free-standing monolayer h-BN with a divacancy, in a periodic sheet of 70 atoms by HSE06-D3(BJ) on r2SCAN+rVV10 geometries -> calculated gap between the filled and empty levels at Γ 3.51 eV